Simulation summary

Cl adatom on Al/Ni-terminated NiAl(110) with 3.2 CH₃CH(CH₂)CH₃ per nm² preadsorbed, slab cell with a surface area of 0.94 nm² by RPBE//rev-vdW-DF2 (remark: the same calculation in rev-vdW-DF2 missed its lab check on clean surfaces) -> binding energy to the surface (negative if bound) -2.81 eV, change in adsorption energy relative to the clean surface (positive = weaker binding) -0.03 eV
SiCl4 adsorbed on Rh(100) by optB88-vdW//rev-vdW-DF2 (remark: the same calculation in rev-vdW-DF2 missed its lab check) -> binding energy to the surface (negative if bound) -0.71 eV, energy of formation from HCl(g), SiH₄(g) and H₂(g) -3.97 eV
HCOOH adsorbed on Ru(101̄5) precovered with trimethylenemethane at 2.2 per nm², 1.35 nm² cell, tmm: trimethylenemethane by r2SCAN+rVV10//rev-vdW-DF2 (remark: the same calculation in rev-vdW-DF2 missed its lab check on clean surfaces; the layer rearranges into a lower form than its reference; an adsorbed state may be short-lived; the search may have missed a lower arrangement of the layer) -> binding energy to the surface (negative if bound) -1.53 eV, change in adsorption energy relative to the clean surface (positive = weaker binding) 0.07 eV
Si₂H₆ adsorbed on Si-terminated tetragonal WSi₂(112) precovered with 4.0 N(CH₃)₂ per nm², slab cell with a surface area of 1.24 nm² by optB88-vdW//rev-vdW-DF2 (remark: the same calculation in rev-vdW-DF2 missed its lab check on clean surfaces) -> binding energy to the surface (negative if bound) -0.46 eV, change in adsorption energy relative to the clean surface (positive = weaker binding) 0.00 eV